SrSnS2 (space group Cm, #8), (010) surface, d_slab = 11.7 Å; MACE-MPA-0 (machine-learned potential); surface energy: 0.2 J/m2
BaNiSn (space group P213, #198), (001) surface, d_slab = 10.3 Å; r2SCAN; surface energy: 0.8 J/m2
Mg3PtPd2 (space group P4/mmm, #123), (101) surface, d_slab = 11.5 Å; HSE06 (remark: doubtful: it includes the strain energy of another functional's geometry); surface energy: 1.5 J/m2
Mn3Co4Ga (space group I4/mmm, #139), (100) surface, d_slab = 9.9 Å; r2SCAN+rVV10 (remark: doubtful: it includes the strain energy of another functional's geometry); surface energy: 2.5 J/m2
CaAu3Sn3 (space group P21/m, #11), (110) surface, d_slab = 8.0 Å; r2SCAN; surface energy: 0.6 J/m2
PbSnTe2 (space group R-3m, #166), (11-20) surface, d_slab = 4.5 Å; HSE06 (remark: doubtful: it includes the strain energy of another functional's geometry); surface energy: 0.2 J/m2
LaPd2Ga (space group R-3m, #166), (11-20) surface, d_slab = 13.1 Å; SCAN+rVV10 (remark: doubtful: it includes the strain energy of another functional's geometry); surface energy: 1.4 J/m2
SrCoSi (space group P4/nmm, #129), (100) surface, d_slab = 3.9 Å; PBEsol; surface energy: 1.2 J/m2
AgCd2GaS4 (space group I-42m, #121), (100) surface, d_slab = 11.5 Å; r2SCAN; surface energy: 0.7 J/m2
Ti2Pd2Sn (space group R-3m, #166), (10-11) surface, d_slab = 3.7 Å; r2SCAN; surface energy: 1.8 J/m2
Y3Rh2In (space group P4/mmm, #123), (110) surface, d_slab = 9.5 Å; PBEsol; surface energy: 1.2 J/m2
HfNiGe (space group P63mc, #186), (10-10) surface, d_slab = 10.5 Å; BEEF-vdW (remark: doubtful: it includes the strain energy of another functional's geometry); surface energy: 2.1 J/m2
La2STe2 (space group Cmc21, #36), (100) surface, d_slab = 9.0 Å; PBEsol; surface energy: 0.7 J/m2
YRh2B2C (space group I4/mmm, #139), (100) surface, d_slab = 7.5 Å; SevenNet-l3i5 (machine-learned potential); surface energy: 1.7 J/m2
Lu2Cu2In (space group P4/mbm), (100) surface, 10.9 Å film; WC (remark: doubtful: it includes the strain energy of another functional's geometry); surface energy: 1.5 J/m2
lithium cyanide (LiCN) (space group Pnma, #62), (110) surface, d_slab = 10.1 Å; PBEsol; surface energy: 0.2 J/m2
Ti4C (space group R-3m, #166), (10-11) surface, d_slab = 5.1 Å; r2SCAN; surface energy: 2.1 J/m2
Co4Pt4Ni (space group I4/mmm), (100) surface, 7.9 Å film; HSE06 (remark: doubtful: it includes the strain energy of another functional's geometry); surface energy: 1.7 J/m2
TaNbC2 (space group P4/nmm, #129), (100) surface, d_slab = 4.7 Å; HSE06 (remark: doubtful: it includes the strain energy of another functional's geometry); surface energy: 3.6 J/m2
MgScS2 (space group R-3m), (11-20) surface, 3.6 Å film; r2SCAN+rVV10; surface energy: 1.1 J/m2
CaRh2Al2 (space group P4/mbm), (100) surface, 3.7 Å film; WC (remark: doubtful: it includes the strain energy of another functional's geometry); surface energy: 2.1 J/m2
Mg3RhAl3Si2 (space group P-62m, #189), (10-10) surface, d_slab = 17.4 Å; optB88-vdW (remark: doubtful: it includes the strain energy of another functional's geometry); surface energy: 0.9 J/m2
MgPt2Zn2Ga2 (space group R-3m, #166), (11-20) surface, d_slab = 4.3 Å; r2SCAN; surface energy: 1.0 J/m2
AcZn2VN4 (space group I-42m, #121), (100) surface, d_slab = 10.7 Å; HSE06; surface energy: 1.3 J/m2